First-principles data

Cs1 Er1 Te3 Zn1 (#63) | PBEsol, harmonic | mean force constant of Cs by PBEsol: 22 N/m